[MACE-MPA-0 (machine-learned potential)] MoWPt₈ (P4/m, #83): isotropic shear modulus μ (Hill approximation) = 106.5 GPa, VRH Young's modulus = 284.5 GPa, ω_max(Γ) of the simulation cell = 166.1 1/cm, alloy formation enthalpy from the I4/m parent compounds MoPt₄ and WPt₄ = -1.245 meV atom⁻¹, Voigt-Reuss-Hill Poisson ratio ν_VRH = 0.335, speed of sound (longitudinal, polycrystalline) = 4.669 km s⁻¹
[MS2] Au₃TaSe₂Te₂ (Cmm2, #35), at the lattice parameters of Ag₃TaSe₂Te₂: calculated Eg (direct) = 1.235 eV
[LDA] Mg₂Hg₃Zn₃S₈ (P3m1, #156) (remark: doubtful: it includes the strain energy of another functional's geometry): formation energy per atom = -0.76 eV per atom
[GGA-PBEsol] Na₄H₂O₂BrCl (Pm, #6), -1% axial strain in the [010] direction: average volume per atom = 15.7 Å^3/atom
[CHGNet 0.3.0+D3(BJ) (machine-learned potential)] In3Ga3Sb2P4 (Cm), -0.8% biaxial strain in the (001) plane (remark: without LO-TO splitting): highest Γ-point phonon frequency = 276 1/cm
[HSE] antiperovskite Sc₃SnC: average DOS within approximately ±0.4 eV of the Fermi level = 0.380 states/eV per atom
[HSE] AgNO₃ (silver nitrate) (R3̄c, #167): calculated band gap Eg = 0.00 eV
[r2SCAN+D4] InSe (indium monoselenide) (F4̄3m, #216): formation energy per atom = -0.32 eV per atom; vs expt.: InSe (phase not stated): formation enthalpy -118 kJ/mol (powder, 298.15 K, uncertainty 13 kJ/mol, auxiliary data not documented, oxygen combustion calorimetry)
[PBEsol+D3(BJ)] MgCd₃SeTe₃ (P3m1, #156): softest optical mode frequency at q = 0 (negative if unstable) = 21.79 1/cm
[r²SCAN] CdLaAg₂ (R3̄m, #166) (remark: doubtful): c-axis lattice parameter = 13.84 Å, average distance from the Cd site to its 6 nearest neighbors = 2.927 Å
[HSE] Co₂ZnSn (Fm3̄m, #225) (remark: doubtful): softest optical mode frequency at q = 0 (negative if unstable) = 132.9 1/cm
[r²SCAN] MgMoAu₂ (P4/mmm, #123): average volume per atom = 16.6 Å^3/atom
[r²SCAN] LuCoPO (P4/nmm, #129): average volume per atom = 13.8 Å^3/atom
[optB86b-vdW] Cd₄PbS₄Se (R3m, #160) (remark: doubtful: it includes the strain energy of another functional's geometry): formation energy per atom = -0.59 eV per atom
[LDA] Mg₂ScZn₆ (P6/mmm, #191): average DOS within approximately ±0.2 eV of the Fermi level = 0.492 states/eV per atom
[PBEsol+DMFT] MnPb2 (I4/mcm), +4.5% shear strain between [110] and [001]: maximum dynamically screened moment of a d shell in the paramagnetic state = 3.614 μB, instantaneous d-shell moment (maximum over sites) = 3.733 μB